Calculated properties

Task: estimate the rVV10 result for Ni2HfGe2 (I4/mmm).
Answer: mean atomic volume 15.3 Å³/atom

Q: What does PET-MAD-S 1.6 (machine-learned potential) give for RbAgBr3 (I4/m) (+3% uniaxial strain along [100], other dimensions held)?
A: The strain-induced change in total energy is 1.366 meV/atom and the uniaxial stress (tension positive) is 0.515 GPa.

Q: What does rVV10 give for alpha-KrF2 (I4/mmm)?
A: The mean atomic volume is 18.3 Å³/atom.

Q: What does DFT (r2SCAN) give for La2Sc2HfZrPt4 (C222) (+4.5% shear strain between [100] and [001])?
A: The D(E) averaged from about 0.2 eV below to about 0.2 eV above EF is 0.821 states/eV per atom, the strain-induced change in total energy is 7.338 meV/atom and the shear stress τ is 2.227 GPa.

Q: What does r2SCAN+SOC give for Zr2Ta3NbN2 (P4mm) (+1.6% biaxial strain in the (001) plane)?
A: The mean atomic volume is 15.7 Å³/atom.

Q: What does DFT (PBEsol) give for Mg2LaTaO6 (R-3) (at 2.5 GPa)?
A: The mean atomic volume is 12.6 Å³/atom.

Task: estimate the DFT (PBEsol) result for SrNi2Ga2 (P4/nmm).
Answer: D(E) averaged from about 0.2 eV below to about 0.2 eV above EF 0.707 states/eV per atom, Voigt–Reuss–Hill shear modulus 25.56 GPa, aggregate Young's modulus Y (VRH) 69.91 GPa, energy relative to the I4/mmm phase -1.16 meV/atom, ν_VRH 0.368 and longitudinal sound velocity vl (polycrystalline) 4.289 km/s

Task: estimate the DFT (PBEsol) result for Ti2Nb2IrCu (P4/mmm).
Answer: D(E) averaged from about 0.2 eV below to about 0.2 eV above EF 0.927 states/eV per atom

Q: What does DFT (r2SCAN) give for Na3LiB4C4 (P-6m2)?
A: The formation energy per atom is -0.20 eV/atom.

Q: What does DFT (r2SCAN) give for Cd3SbI3 (Pm)?
A: The conduction-band effective mass is 0.17 m₀.

Task: estimate the DFT (PBEsol) result for YCo (Cmcm) (-3% uniaxial strain along [100]).
Answer: mean atomic volume 19.1 Å³/atom

Q: What does DFT (r2SCAN) give for Cs3K3Bi2 (P3m1)?
A: The calculated Eg is 0.33 eV.